Relaxed structures from a DFT study of an Al vacancy near the interface of pseudomorphic Al0.5Ga0.5N on GaN(0001)

They can include metastable forms and reference structures, such as a clean host or a free molecule. Learned potentials proposed many of the starting structures, and made any amorphous part.

A periodic cell (Al39Ga120N160, charge +3), relaxed in r2SCAN:
319
Lattice="12.7344 0 0 0 11.0283 0 0 0 25.6158" pbc="T T T"
N 3.18 1.839 0.688
N 6.368 1.842 0.735
N 9.546 1.84 0.691
N 12.732 1.841 0.736
N 1.587 4.595 0.689
N 4.776 4.598 0.734
N 7.956 4.596 0.691
N 11.14 4.598 0.737
N 3.183 7.355 0.734
N 6.364 7.353 0.689
N 9.549 7.354 0.735
N 12.728 7.352 0.689
N 1.591 10.112 0.736
N 4.772 10.111 0.688
N 7.958 10.114 0.733
N 11.137 10.112 0.689
Ga 4.768 0.918 1.341
Ga 11.134 0.918 1.343
Ga 3.177 3.675 1.34
Ga 9.543 3.675 1.346
Ga 1.585 6.432 1.34
Ga 7.95 6.432 1.343
Ga 6.36 9.19 1.341
Ga 12.726 9.189 1.34
Ga 1.596 0.924 1.353
Ga 7.962 0.924 1.355
Ga 0.003 3.681 1.355
Ga 6.37 3.681 1.355
Ga 4.778 6.438 1.352
Ga 11.145 6.438 1.355
Ga 3.188 9.195 1.353
Ga 9.553 9.196 1.352
N 1.598 0.92 3.311
N 4.776 0.917 3.304
N 7.964 0.919 3.317
N 11.142 0.917 3.309
N 0.004 3.678 3.316
N 3.185 3.674 3.303
N 6.372 3.677 3.316
N 9.551 3.674 3.313
N 1.593 6.432 3.304
N 4.779 6.434 3.311
N 7.958 6.43 3.309
N 11.146 6.432 3.316
N 0 9.189 3.304
N 3.189 9.191 3.312
N 6.367 9.189 3.305
N 9.553 9.191 3.311
Ga 0.004 1.835 3.925
Ga 3.189 1.838 3.933
Ga 6.367 1.835 3.927
Ga 9.554 1.836 3.937
Ga 1.599 4.596 3.93
Ga 4.776 4.596 3.928
Ga 7.962 4.595 3.936
Ga 11.145 4.594 3.932
Ga 0.006 7.352 3.93
Ga 3.187 7.352 3.93
Ga 6.367 7.353 3.932
Ga 9.552 7.352 3.925
Ga 1.595 10.108 3.927
Ga 4.779 10.11 3.935
Ga 7.959 10.105 3.931
Ga 11.146 10.106 3.93
N 0.009 1.832 5.895
N 3.195 1.837 5.902
N 6.372 1.833 5.897
N 9.556 1.832 5.916
N 1.605 4.592 5.898
N 4.782 4.595 5.897
N 7.968 4.591 5.914
N 11.15 4.592 5.912
N 0.009 7.349 5.898
N 3.193 7.349 5.9
N 6.37 7.35 5.9
N 9.555 7.351 5.895
N 1.6 10.106 5.895
N 4.783 10.108 5.903
N 7.963 10.102 5.904
N 11.148 10.101 5.899
Ga 1.605 0.914 6.512
Ga 4.783 0.915 6.523
Ga 7.954 0.91 6.512
Ga 11.158 0.907 6.504
Ga 0.02 3.668 6.502
Ga 3.196 3.674 6.519
Ga 6.364 3.669 6.505
Ga 9.56 3.671 6.513
Ga 1.602 6.431 6.513
Ga 4.781 6.429 6.523
Ga 7.962 6.44 6.505
Ga 11.149 6.441 6.506
Ga 0.011 9.188 6.512
Ga 3.191 9.187 6.517
Ga 6.369 9.184 6.522
Ga 9.555 9.185 6.518
N 1.609 0.915 8.485
N 4.794 0.918 8.498
N 7.953 0.906 8.497
N 11.164 0.898 8.482
N 0.03 3.664 8.482
N 3.206 3.672 8.494
N 6.368 3.667 8.483
N 9.567 3.666 8.534
N 1.604 6.428 8.484
N 4.787 6.425 8.503
N 7.963 6.438 8.48
N 11.149 6.443 8.489
N 0.014 9.186 8.483
N 3.196 9.188 8.488
N 6.371 9.177 8.497
N 9.555 9.177 8.497
Ga 9.565 1.784 9.042
Ga 7.937 4.609 9.035
Ga 11.198 4.61 9.037
Ga 0.021 1.823 9.095
Ga 3.199 1.834 9.106
Ga 6.371 1.843 9.122
Ga 1.622 4.595 9.099
Ga 4.788 4.59 9.123
Ga 6.373 7.346 9.12
Ga 9.547 7.342 9.114
Ga 0.022 7.354 9.094
Ga 3.192 7.352 9.105
Ga 1.606 10.105 9.101
Ga 4.785 10.107 9.11
Ga 7.959 10.089 9.107
Ga 11.155 10.086 9.099
N 7.98 4.588 11.046
N 0.012 1.822 11.073
N 3.206 1.836 11.075
N 9.571 1.801 11.078
N 6.389 1.871 11.121
N 1.624 4.59 11.072
N 4.82 4.587 11.114
N 11.188 4.596 11.071
N 0.012 7.345 11.065
N 6.394 7.324 11.106
N 9.53 7.315 11.111
N 3.189 7.353 11.076
N 1.6 10.106 11.071
N 4.796 10.114 11.082
N 7.962 10.094 11.083
N 11.144 10.083 11.074
Ga 9.582 3.661 11.245
Ga 1.619 0.911 11.691
Ga 4.792 0.923 11.712
Ga 7.955 0.898 11.678
Ga 11.176 0.884 11.68
Ga 0.048 3.655 11.664
Ga 3.215 3.667 11.704
Ga 6.427 3.709 11.741
Ga 1.604 6.43 11.699
Ga 4.77 6.437 11.704
Ga 7.953 6.373 11.744
Ga 11.157 6.444 11.667
Ga 0.018 9.182 11.689
Ga 3.195 9.195 11.694
Ga 6.368 9.171 11.704
Ga 9.549 9.167 11.695
N 1.645 0.948 13.65
N 7.983 0.908 13.638
N 0.068 3.665 13.632
N 11.17 6.458 13.634
N 11.141 0.847 13.66
N 4.803 0.95 13.688
N 3.207 3.662 13.678
N 1.551 6.408 13.675
N 4.755 6.472 13.657
N 6.332 9.126 13.679
N 9.556 9.13 13.664
N 3.222 9.234 13.652
N 12.723 9.168 13.663
N 6.57 3.909 13.791
N 7.818 6.182 13.8
Ga 0.031 1.809 14.288
Al 3.21 1.846 14.269
Ga 6.425 1.88 14.308
Al 1.661 4.598 14.261
Ga 4.771 4.663 14.312
N 7.817 4.664 14.326
Al 6.284 7.322 14.303
Ga 9.522 7.263 14.307
Al 0.031 7.385 14.261
Ga 3.158 7.386 14.283
Ga 7.926 10.03 14.286
Al 11.159 10.021 14.259
Ga 1.607 10.124 14.276
Al 4.785 10.125 14.265
Al 9.561 1.426 14.365
Ga 11.482 4.77 14.365
N 7.822 4.633 15.881
N 9.502 1.824 16.132
N 1.531 4.579 16.143
N 12.675 7.334 16.144
N 11.089 10.092 16.142
N 3.14 1.828 16.155
N 0.019 1.854 16.226
N 6.389 1.873 16.231
N 4.755 4.639 16.242
N 11.153 4.616 16.204
N 3.18 7.385 16.232
N 6.284 7.356 16.171
N 9.553 7.363 16.23
N 1.605 10.134 16.226
N 4.729 10.107 16.151
N 7.973 10.136 16.225
Ga 9.491 3.696 16.704
Al 1.596 0.921 16.812
Ga 4.745 0.921 16.817
Al 7.924 0.92 16.828
Ga 11.156 0.903 16.836
Al 0.011 3.66 16.827
Ga 3.145 3.672 16.826
Al 6.301 3.693 16.756
Ga 1.565 6.436 16.819
Al 4.733 6.457 16.831
Ga 7.898 6.471 16.774
Al 11.126 6.468 16.828
Al 3.171 9.206 16.811
Ga 6.327 9.206 16.829
Al 9.537 9.2 16.81
Ga 12.721 9.191 16.819
N 6.399 3.719 18.635
N 1.612 0.948 18.692
N 7.98 0.946 18.688
N 0.014 3.703 18.691
N 9.478 3.678 18.66
N 7.904 6.409 18.713
N 4.785 6.467 18.701
N 11.161 6.459 18.689
N 3.205 9.223 18.693
N 9.569 9.214 18.686
N 4.734 0.914 18.758
N 11.094 0.909 18.758
N 3.133 3.666 18.764
N 1.54 6.421 18.761
N 6.322 9.182 18.765
N 12.686 9.178 18.759
Al 3.165 1.843 19.349
Ga 6.361 1.862 19.337
Al 9.526 1.852 19.321
Ga 4.768 4.612 19.34
Al 7.933 4.602 19.325
Ga 11.124 4.604 19.33
Al 6.341 7.356 19.338
Ga 9.536 7.36 19.34
Al 11.121 10.108 19.349
Ga 0 1.847 19.358
Al 1.571 4.603 19.352
Ga 3.17 7.372 19.356
Al 12.716 7.357 19.35
Ga 1.587 10.122 19.353
Al 4.756 10.118 19.351
Ga 7.954 10.118 19.355
N 3.137 1.823 21.229
N 9.504 1.836 21.203
N 1.542 4.581 21.229
N 7.914 4.58 21.203
N 6.325 7.337 21.218
N 12.684 7.338 21.228
N 4.73 10.097 21.229
N 11.094 10.096 21.226
N 0.019 1.862 21.297
N 6.389 1.87 21.282
N 4.8 4.617 21.286
N 11.153 4.615 21.276
N 3.201 7.378 21.3
N 9.565 7.374 21.284
N 1.61 10.133 21.299
N 7.981 10.137 21.296
Al 1.587 0.927 21.882
Ga 4.758 0.922 21.877
Al 7.955 0.934 21.869
Ga 11.118 0.923 21.875
Ga 3.164 3.677 21.877
Al 6.363 3.687 21.874
Ga 9.527 3.679 21.877
Al 12.725 3.685 21.876
Ga 1.57 6.435 21.883
Al 4.771 6.442 21.873
Ga 7.937 6.431 21.876
Al 11.133 6.44 21.872
Al 3.178 9.201 21.881
Ga 6.348 9.191 21.878
Al 9.544 9.198 21.878
Ga 12.713 9.191 21.881
N 1.62 0.945 23.768
N 4.737 0.905 23.827
N 7.99 0.947 23.758
N 11.098 0.905 23.825
N 0.025 3.703 23.763
N 3.143 3.662 23.827
N 6.399 3.703 23.761
N 9.508 3.661 23.825
N 1.55 6.418 23.83
N 7.918 6.415 23.825
N 4.805 6.458 23.762
N 11.169 6.456 23.76
N 3.213 9.217 23.768
N 6.327 9.174 23.827
N 9.579 9.213 23.764
N 12.692 9.175 23.83
Al 3.175 1.841 24.408
Ga 6.368 1.847 24.401
Al 9.54 1.841 24.409
Ga 12.731 1.846 24.401
Al 1.581 4.597 24.408
Ga 4.775 4.603 24.4
Al 7.949 4.597 24.411
Ga 11.14 4.602 24.403
Ga 3.183 7.36 24.4
Al 6.358 7.354 24.407
Ga 9.549 7.358 24.401
Al 12.723 7.354 24.408
Ga 1.59 10.117 24.403
Al 4.767 10.112 24.408
Ga 7.958 10.118 24.398
Al 11.132 10.112 24.408

A periodic cell (Al39Ga120N160, net moment 1 μB), relaxed in r2SCAN:
319
Lattice="12.7344 0 0 0 11.0283 0 0 0 25.6158" pbc="T T T"
N 0.002 1.839 0.729
N 3.182 1.837 0.684
N 6.369 1.839 0.728
N 9.549 1.837 0.682
N 1.59 4.594 0.683
N 4.777 4.596 0.728
N 7.957 4.594 0.682
N 11.144 4.596 0.728
N 3.185 7.353 0.729
N 6.365 7.351 0.683
N 9.552 7.353 0.728
N 12.732 7.351 0.683
N 1.593 10.111 0.729
N 4.773 10.108 0.684
N 7.96 10.11 0.729
N 11.141 10.108 0.683
Ga 4.77 0.916 1.34
Ga 11.137 0.916 1.34
Ga 3.178 3.673 1.34
Ga 9.545 3.673 1.339
Ga 1.586 6.43 1.34
Ga 7.953 6.43 1.339
Ga 6.362 9.187 1.34
Ga 12.729 9.188 1.34
Ga 1.597 0.922 1.353
Ga 7.964 0.923 1.352
Ga 0.005 3.679 1.352
Ga 6.372 3.679 1.352
Ga 4.781 6.436 1.352
Ga 11.148 6.436 1.352
Ga 3.188 9.194 1.352
Ga 9.556 9.193 1.351
N 1.594 0.92 3.305
N 4.773 0.918 3.298
N 7.961 0.92 3.304
N 11.141 0.918 3.297
N 0.002 3.677 3.305
N 3.182 3.675 3.297
N 6.369 3.677 3.304
N 9.549 3.675 3.297
N 1.59 6.432 3.297
N 4.777 6.435 3.305
N 7.957 6.432 3.297
N 11.145 6.435 3.304
N 3.185 9.192 3.305
N 6.365 9.189 3.297
N 9.553 9.192 3.304
N 12.733 9.19 3.297
Ga -0.001 1.838 3.934
Ga 3.184 1.839 3.938
Ga 6.366 1.838 3.934
Ga 9.552 1.839 3.937
Ga 1.593 4.596 3.937
Ga 4.775 4.595 3.934
Ga 7.96 4.596 3.937
Ga 11.142 4.595 3.933
Ga 0.001 7.353 3.937
Ga 3.183 7.352 3.933
Ga 6.368 7.353 3.937
Ga 9.55 7.352 3.933
Ga 1.591 10.109 3.935
Ga 4.776 10.11 3.937
Ga 7.958 10.109 3.932
Ga 11.144 10.11 3.937
N 0.001 1.838 5.89
N 3.184 1.839 5.893
N 6.367 1.838 5.89
N 9.552 1.838 5.891
N 1.593 4.596 5.892
N 4.775 4.595 5.89
N 7.96 4.596 5.891
N 11.143 4.595 5.889
N 0.002 7.354 5.891
N 3.183 7.353 5.89
N 6.368 7.353 5.891
N 9.551 7.353 5.889
N 1.592 10.11 5.891
N 4.776 10.11 5.892
N 7.959 10.109 5.888
N 11.144 10.11 5.892
Ga 1.591 0.92 6.528
Ga 4.775 0.919 6.526
Ga 7.959 0.918 6.524
Ga 11.144 0.919 6.526
Ga 0 3.676 6.525
Ga 3.184 3.676 6.526
Ga 6.367 3.676 6.525
Ga 9.552 3.677 6.525
Ga 1.592 6.434 6.526
Ga 4.774 6.434 6.523
Ga 7.96 6.434 6.525
Ga 11.143 6.434 6.523
Ga 0.001 9.191 6.527
Ga 3.183 9.191 6.527
Ga 6.368 9.191 6.525
Ga 9.551 9.191 6.525
N 1.592 0.92 8.486
N 4.774 0.919 8.481
N 7.959 0.916 8.479
N 11.144 0.919 8.48
N 0.001 3.676 8.482
N 3.183 3.676 8.48
N 6.368 3.676 8.483
N 9.552 3.676 8.479
N 1.593 6.434 8.481
N 4.773 6.435 8.479
N 7.96 6.434 8.479
N 11.145 6.435 8.477
N 0.001 9.191 8.482
N 3.183 9.191 8.484
N 6.367 9.192 8.48
N 9.551 9.192 8.481
Ga 3.185 1.84 9.117
Ga 6.368 1.835 9.113
Ga 9.552 1.837 9.113
Ga 12.733 1.839 9.12
Ga 1.593 4.596 9.116
Ga 4.773 4.597 9.112
Ga 7.963 4.597 9.113
Ga 11.143 4.597 9.114
Ga 0.001 7.354 9.115
Ga 3.183 7.352 9.118
Ga 6.367 7.353 9.111
Ga 9.553 7.352 9.113
Ga 1.591 10.11 9.119
Ga 4.777 10.11 9.116
Ga 7.959 10.107 9.12
Ga 11.144 10.111 9.116
N 3.188 1.842 11.074
N 6.369 1.832 11.068
N 9.55 1.834 11.061
N 12.731 1.839 11.079
N 1.595 4.598 11.07
N 4.773 4.599 11.068
N 7.966 4.598 11.075
N 11.144 4.599 11.064
N 0.005 7.356 11.07
N 3.181 7.353 11.077
N 6.365 7.353 11.06
N 9.556 7.351 11.064
N 1.59 10.111 11.078
N 4.777 10.111 11.071
N 7.957 10.103 11.079
N 11.146 10.111 11.07
Ga 1.593 0.924 11.705
Ga 4.777 0.92 11.714
Ga 7.963 0.918 11.702
Ga 11.137 0.919 11.717
Ga 3.185 3.679 11.714
Ga 6.38 3.682 11.686
Ga 9.549 3.678 11.722
Ga 12.732 3.681 11.705
Ga 1.59 6.433 11.713
Ga 4.779 6.436 11.701
Ga 7.961 6.429 11.715
Ga 11.145 6.434 11.699
Ga 3.184 9.193 11.703
Ga 6.364 9.184 11.716
Ga 9.554 9.186 11.704
Ga 12.733 9.191 11.714
N 9.718 3.542 13.616
N 6.188 3.572 13.589
N 7.927 6.655 13.612
N 1.624 0.94 13.66
N 4.734 0.891 13.683
N 7.992 0.923 13.661
N 11.126 0.882 13.684
N 0.049 3.697 13.658
N 3.14 3.663 13.683
N 1.561 6.418 13.683
N 4.795 6.46 13.66
N 11.185 6.456 13.657
N 3.208 9.209 13.659
N 6.319 9.188 13.684
N 9.596 9.22 13.659
N 12.71 9.169 13.683
Ga -0.001 1.844 14.271
Al 3.183 1.843 14.262
Ga 6.379 1.8 14.29
Al 9.553 1.808 14.272
Al 1.59 4.602 14.265
Ga 4.752 4.624 14.291
Ga 11.15 4.608 14.276
Al 0.005 7.354 14.264
Ga 3.175 7.359 14.277
Al 6.338 7.368 14.275
Ga 9.572 7.354 14.278
Ga 1.591 10.115 14.275
Al 4.762 10.11 14.266
Ga 7.961 10.095 14.272
Al 11.155 10.103 14.266
N 3.148 1.82 16.161
N 6.391 1.841 16.243
N 9.518 1.805 16.167
N 0.029 1.857 16.235
N 1.557 4.58 16.163
N 4.791 4.615 16.244
N 11.18 4.616 16.238
N 6.322 7.338 16.168
N 12.701 7.333 16.162
N 3.21 7.369 16.239
N 9.588 7.374 16.238
N 1.62 10.127 16.237
N 4.735 10.088 16.163
N 7.987 10.123 16.237
N 11.114 10.087 16.163
N 7.922 4.573 16.444
Al 1.593 0.921 16.8
Ga 4.755 0.906 16.809
Al 7.963 0.916 16.809
Ga 11.142 0.908 16.807
Al 6.315 3.645 16.814
Ga 9.585 3.647 16.799
Al 0.008 3.679 16.801
Ga 3.162 3.67 16.809
Ga 1.582 6.43 16.809
Al 4.774 6.438 16.812
Al 11.148 6.436 16.806
Ga 7.952 6.477 16.801
Al 3.182 9.191 16.804
Ga 6.354 9.193 16.809
Al 9.558 9.197 16.802
Ga 12.728 9.183 16.808
N 1.625 0.939 18.695
N 7.992 0.936 18.701
N 0.035 3.696 18.696
N 6.388 3.688 18.708
N 4.806 6.454 18.703
N 11.177 6.453 18.699
N 3.216 9.21 18.698
N 9.586 9.211 18.697
N 4.739 0.898 18.768
N 11.111 0.898 18.767
N 3.147 3.657 18.768
N 9.526 3.652 18.771
N 1.558 6.414 18.769
N 7.925 6.424 18.772
N 6.332 9.173 18.768
N 12.702 9.17 18.768
Ga 0.007 1.842 19.337
Al 3.175 1.834 19.338
Ga 6.372 1.831 19.344
Al 9.547 1.829 19.338
Al 1.584 4.593 19.338
Ga 4.772 4.603 19.345
Al 7.953 4.592 19.324
Ga 11.154 4.601 19.34
Al 12.729 7.35 19.338
Ga 3.186 7.358 19.341
Al 6.357 7.353 19.34
Ga 9.562 7.359 19.34
Ga 1.597 10.114 19.338
Al 4.767 10.105 19.339
Ga 7.966 10.11 19.34
Al 11.139 10.105 19.337
N 3.146 1.817 21.229
N 9.514 1.816 21.229
N 1.555 4.574 21.229
N 7.922 4.574 21.22
N 6.33 7.332 21.23
N 12.698 7.331 21.229
N 4.738 10.088 21.23
N 11.106 10.088 21.229
N 0.03 1.856 21.298
N 6.397 1.854 21.301
N 4.804 4.613 21.302
N 11.173 4.613 21.299
N 3.213 7.37 21.3
N 9.582 7.37 21.299
N 1.622 10.128 21.299
N 7.989 10.126 21.299
Al 1.595 0.921 21.87
Ga 4.763 0.913 21.87
Al 7.963 0.92 21.871
Ga 11.133 0.913 21.869
Al 0.003 3.678 21.87
Ga 3.172 3.67 21.871
Al 6.371 3.679 21.867
Ga 9.54 3.671 21.866
Ga 1.581 6.428 21.87
Al 4.778 6.437 21.871
Ga 7.949 6.426 21.866
Al 11.147 6.436 21.87
Al 3.186 9.193 21.871
Ga 6.357 9.185 21.87
Al 9.555 9.193 21.87
Ga 12.725 9.185 21.869
N 1.627 0.94 23.763
N 4.74 0.899 23.827
N 7.994 0.94 23.763
N 11.108 0.899 23.826
N 0.035 3.697 23.763
N 3.148 3.656 23.827
N 6.403 3.697 23.761
N 9.515 3.656 23.824
N 1.557 6.413 23.827
N 7.924 6.413 23.824
N 4.811 6.454 23.764
N 11.178 6.454 23.763
N 3.219 9.211 23.764
N 6.332 9.17 23.827
N 9.586 9.211 23.763
N 12.699 9.17 23.826
Ga 0.004 1.841 24.395
Al 3.18 1.836 24.403
Ga 6.372 1.841 24.394
Al 9.547 1.837 24.401
Al 1.588 4.593 24.403
Ga 4.78 4.598 24.394
Al 7.956 4.593 24.401
Ga 11.147 4.598 24.394
Ga 3.188 7.355 24.395
Al 6.364 7.35 24.402
Ga 9.555 7.355 24.394
Al 12.731 7.351 24.402
Ga 1.596 10.112 24.395
Al 4.772 10.107 24.403
Ga 7.963 10.112 24.395
Al 11.139 10.107 24.402

A periodic cell (Al39Ga120N160, charge +2, net moment 1 μB), relaxed in r2SCAN:
319
Lattice="12.7344 0 0 0 11.0283 0 0 0 25.6158" pbc="T T T"
N 0.004 1.84 0.733
N 3.186 1.839 0.688
N 6.372 1.841 0.733
N 9.551 1.839 0.686
N 1.594 4.594 0.687
N 4.781 4.597 0.733
N 7.959 4.595 0.687
N 11.146 4.597 0.731
N 0.001 7.351 0.685
N 3.19 7.353 0.731
N 6.369 7.351 0.685
N 9.554 7.353 0.731
N 1.596 10.111 0.733
N 4.777 10.11 0.685
N 7.963 10.112 0.729
N 11.143 10.109 0.686
Ga 4.773 0.918 1.342
Ga 11.139 0.917 1.34
Ga 3.181 3.675 1.342
Ga 9.547 3.674 1.341
Ga 1.588 6.431 1.339
Ga 7.956 6.431 1.341
Ga 6.365 9.188 1.338
Ga 12.73 9.188 1.34
Ga 1.599 0.924 1.353
Ga 7.966 0.924 1.353
Ga 0.007 3.68 1.352
Ga 6.375 3.681 1.356
Ga 4.783 6.437 1.353
Ga 11.15 6.437 1.351
Ga 3.191 9.195 1.35
Ga 9.558 9.195 1.351
N 1.588 0.927 3.31
N 4.771 0.926 3.305
N 7.957 0.928 3.311
N 11.137 0.925 3.301
N 3.178 3.683 3.306
N 6.365 3.683 3.315
N 9.544 3.682 3.304
N 12.731 3.683 3.309
N 1.584 6.438 3.3
N 4.773 6.439 3.311
N 7.954 6.437 3.304
N 11.141 6.44 3.307
N 3.181 9.198 3.307
N 6.362 9.196 3.299
N 9.55 9.198 3.308
N 12.728 9.195 3.301
Ga 3.178 1.845 3.932
Ga 6.364 1.844 3.935
Ga 9.549 1.845 3.934
Ga 12.728 1.845 3.933
Ga 1.585 4.603 3.934
Ga 4.77 4.601 3.934
Ga 7.956 4.602 3.937
Ga 11.138 4.602 3.93
Ga 3.175 7.359 3.927
Ga 6.364 7.361 3.929
Ga 9.549 7.359 3.929
Ga 12.729 7.36 3.934
Ga 1.585 10.115 3.929
Ga 4.772 10.115 3.93
Ga 7.955 10.115 3.928
Ga 11.14 10.118 3.934
N 3.171 1.849 5.897
N 6.359 1.851 5.91
N 9.543 1.851 5.899
N 12.721 1.852 5.9
N 1.575 4.606 5.899
N 4.764 4.604 5.907
N 7.948 4.606 5.908
N 11.131 4.606 5.894
N 3.169 7.364 5.891
N 6.357 7.367 5.892
N 9.545 7.364 5.892
N 12.722 7.363 5.897
N 1.579 10.121 5.893
N 4.765 10.12 5.893
N 7.951 10.122 5.893
N 11.134 10.125 5.897
Ga 1.575 0.929 6.518
Ga 4.76 0.927 6.51
Ga 7.958 0.927 6.518
Ga 11.132 0.932 6.527
Ga 3.162 3.686 6.511
Ga 6.358 3.69 6.522
Ga 9.546 3.686 6.518
Ga 12.716 3.689 6.527
Ga 1.577 6.446 6.518
Ga 11.132 6.441 6.524
Ga 4.762 6.454 6.506
Ga 7.952 6.454 6.51
Ga 3.169 9.203 6.514
Ga 6.358 9.206 6.513
Ga 9.544 9.203 6.517
Ga 12.723 9.201 6.519
N 1.571 0.936 8.486
N 4.753 0.932 8.482
N 7.958 0.932 8.496
N 11.121 0.942 8.496
N 3.15 3.689 8.484
N 6.351 3.696 8.535
N 9.537 3.691 8.489
N 12.703 3.694 8.501
N 1.572 6.448 8.483
N 11.127 6.438 8.493
N 4.754 6.461 8.476
N 7.947 6.464 8.473
N 3.165 9.209 8.481
N 6.354 9.212 8.475
N 9.541 9.209 8.479
N 12.717 9.206 8.482
Ga 3.16 1.85 9.102
Ga 6.354 1.818 9.063
Ga 9.542 1.865 9.132
Ga 12.715 1.854 9.118
Ga 1.557 4.616 9.109
Ga 4.72 4.632 9.052
Ga 7.979 4.645 9.074
Ga 11.114 4.609 9.14
Ga 3.155 7.375 9.101
Ga 6.354 7.378 9.098
Ga 9.544 7.375 9.111
Ga 12.714 7.37 9.109
Ga 1.57 10.125 9.106
Ga 4.76 10.117 9.101
Ga 7.95 10.112 9.108
Ga 11.13 10.129 9.109
N 6.34 7.38 11.044
N 6.353 1.844 11.094
N 3.167 1.858 11.072
N 9.529 1.889 11.119
N 12.713 1.859 11.085
N 1.553 4.613 11.078
N 4.726 4.622 11.081
N 11.072 4.597 11.133
N 7.941 4.651 11.084
N 3.154 7.371 11.069
N 9.542 7.374 11.057
N 12.713 7.369 11.072
N 1.57 10.13 11.072
N 4.76 10.134 11.066
N 7.943 10.12 11.074
N 11.131 10.141 11.069
Ga 6.349 3.711 11.291
Ga 1.567 0.934 11.699
Ga 4.743 0.929 11.691
Ga 7.965 0.916 11.69
Ga 11.128 0.939 11.718
Ga 3.131 3.686 11.684
Ga 12.688 3.693 11.711
Ga 1.562 6.455 11.704
Ga 4.76 6.483 11.666
Ga 11.117 6.457 11.707
Ga 3.162 9.214 11.681
Ga 6.348 9.205 11.707
Ga 9.549 9.203 11.698
Ga 12.714 9.208 11.705
Ga 9.462 3.716 11.789
Ga 7.939 6.504 11.768
N 8.007 0.913 13.649
N 4.79 6.491 13.627
N 7.923 6.661 13.626
N 3.194 9.239 13.641
N 9.618 9.256 13.646
N 4.74 0.941 13.673
N 11.11 0.931 13.689
N 1.619 0.965 13.658
N 3.117 3.675 13.667
N 12.697 3.711 13.672
N 1.549 6.429 13.679
N 11.17 6.468 13.661
N 6.295 9.225 13.675
N 12.705 9.19 13.676
N 9.369 3.676 13.903
Al 6.387 7.382 14.238
Ga 9.534 7.372 14.243
Al 9.549 1.777 14.325
Al 3.167 1.852 14.276
Ga 12.727 1.856 14.292
Al 1.514 4.618 14.264
Ga 11.105 4.659 14.338
Ga 3.138 7.41 14.271
Al 12.722 7.374 14.264
Ga 7.976 10.039 14.266
Ga 1.575 10.134 14.277
Al 4.746 10.103 14.265
Al 11.157 10.127 14.267
Ga 6.404 1.549 14.367
Ga 4.474 4.798 14.353
N 8.074 4.002 14.523
N 8.057 4.374 15.911
N 6.345 7.315 16.136
N 3.163 1.814 16.159
N 6.409 1.808 16.229
N 9.55 1.758 16.193
N 0.047 1.85 16.243
N 1.585 4.571 16.152
N 4.844 4.597 16.187
N 12.722 7.327 16.157
N 3.231 7.36 16.221
N 9.615 7.36 16.213
N 1.634 10.123 16.231
N 4.747 10.082 16.154
N 8.001 10.103 16.223
N 11.133 10.075 16.16
N 11.214 4.61 16.267
Al 6.405 3.633 16.731
Ga 7.992 6.427 16.684
Al 1.604 0.909 16.814
Ga 4.747 0.885 16.836
Al 8.005 0.875 16.838
Ga 11.176 0.876 16.835
Ga 3.173 3.645 16.829
Ga 9.648 3.602 16.826
Al 0.038 3.668 16.823
Ga 1.595 6.427 16.816
Al 11.172 6.438 16.816
Al 4.806 6.453 16.808
Ga 0.009 9.175 16.816
Al 3.193 9.185 16.81
Ga 6.373 9.172 16.806
Al 9.578 9.177 16.8
N 6.44 3.688 18.614
N 1.647 0.93 18.697
N 8.009 0.92 18.704
N 0.062 3.685 18.703
N 4.824 6.435 18.678
N 7.946 6.367 18.666
N 11.2 6.444 18.697
N 3.235 9.199 18.692
N 9.6 9.196 18.688
N 4.761 0.89 18.768
N 11.134 0.884 18.777
N 3.179 3.649 18.759
N 9.542 3.638 18.752
N 1.579 6.405 18.762
N 6.351 9.153 18.753
N 12.721 9.161 18.766
Ga 6.396 1.835 19.335
Al 9.568 1.814 19.349
Al 1.608 4.587 19.35
Ga 4.816 4.587 19.328
Al 7.979 4.576 19.318
Ga 11.177 4.594 19.347
Al 0.014 7.342 19.347
Ga 3.207 7.347 19.346
Al 6.389 7.323 19.307
Ga 9.569 7.334 19.317
Ga 1.615 10.103 19.35
Al 4.788 10.087 19.345
Ga 7.982 10.089 19.349
Al 11.154 10.088 19.348
Ga 0.029 1.831 19.357
Al 3.193 1.823 19.352
N 3.163 1.81 21.23
N 9.529 1.809 21.228
N 1.575 4.566 21.23
N 7.936 4.564 21.202
N 6.354 7.315 21.197
N 12.714 7.323 21.23
N 4.756 10.079 21.226
N 11.119 10.076 21.231
N 0.046 1.847 21.304
N 6.413 1.854 21.283
N 4.83 4.601 21.277
N 11.187 4.603 21.295
N 3.233 7.361 21.294
N 9.588 7.356 21.275
N 1.638 10.12 21.3
N 8.002 10.117 21.296
Al 1.61 0.913 21.881
Ga 4.782 0.906 21.873
Al 7.976 0.913 21.871
Ga 11.147 0.903 21.878
Al 0.02 3.671 21.878
Ga 3.193 3.664 21.875
Al 6.389 3.672 21.872
Ga 9.554 3.663 21.871
Ga 1.598 6.421 21.878
Al 4.8 6.427 21.862
Ga 7.963 6.415 21.867
Al 11.158 6.429 21.868
Ga 0.004 9.177 21.878
Al 3.202 9.185 21.876
Ga 6.372 9.168 21.868
Al 9.566 9.179 21.87
N 1.638 0.936 23.768
N 4.752 0.896 23.825
N 8.001 0.935 23.761
N 11.116 0.895 23.829
N 0.045 3.694 23.766
N 3.162 3.654 23.826
N 6.414 3.693 23.759
N 9.523 3.653 23.823
N 1.567 6.41 23.828
N 4.823 6.448 23.754
N 7.933 6.407 23.819
N 11.185 6.451 23.759
N 3.229 9.206 23.764
N 6.341 9.162 23.821
N 9.594 9.203 23.76
N 12.709 9.167 23.829
Ga 0.013 1.838 24.4
Al 3.19 1.833 24.407
Ga 6.381 1.838 24.399
Al 9.554 1.833 24.405
Al 1.598 4.59 24.406
Ga 4.791 4.595 24.398
Al 7.964 4.59 24.406
Ga 11.155 4.596 24.397
Al 0.004 7.347 24.404
Al 6.373 7.345 24.404
Ga 3.2 7.351 24.396
Ga 9.563 7.35 24.397
Ga 1.605 10.108 24.4
Al 4.782 10.103 24.404
Ga 7.972 10.107 24.394
Al 11.146 10.103 24.405
